Simulation summary

Crystal; Symmetry; System; Method; Remark; Result
hexagonal ordered InTa₀.₅Nb₀.₅N₂; P6̄m2, #187; neutral In-on-Nb antisite defect, supercell of 32 atoms; DFT (PBEsol); -; average DOS within approximately ±0.4 eV of the Fermi level 0.208 states/eV per atom
monoclinic Bi₂FeF₈; C2/m, #12; (010) surface plane, 3.7 Å thick film; hybrid DFT (HSE06); -; electron affinity χ 3.0 eV
Al8As7Sb; Cm; neutral As vacancy (site 1 of 7), 48-atom cell, from the pure elements; DFT-LDA; doubtful: it includes the strain energy of another functional's geometry; ΔE_f 4.0 eV
Ti13Mo13Si2C24; R3; close pair; hybrid DFT (HSE06); doubtful: it includes the strain energy of another functional's geometry; pair binding energy (negative = bound) -3.460 eV